Simulation summary

According to DFT-PBEsol, the band of the bend of OH bonded to two Zn (the 2nd highest in wavenumber of 3 such; one mode per cell) on amorphous InGaZnO4 surface carrying 6.9 × 10¹⁴ OH/cm² (1.2 nm² surface cell) (remark: such values missed their lab check in r2SCAN+rVV10; one small patch, and a learned potential made the glass) has a harmonic wavenumber of 687 cm-1.
According to r²SCAN on r²SCAN+rVV10 geometries, an O atom (in CH3O3S; bonded to S, and to Si of the surface) of the adsorbed product of the step OH* + MeSO3H → O3SMe* + H2O on amorphous SiO2 with 4.1 OH per nm² (coverage 0.69 per nm²) (remark: one small patch, and a learned potential made the glass; the surface is metastable, as it has a lower form; the product may have lower forms) has a Bader charge of O (ground state) of -1.46 e, a Bader charge of O (with the core hole, counting its charge) of -0.83 e and an adsorbate's gain of Bader electrons with the core hole (which overstates the charge transfer) of 0.14.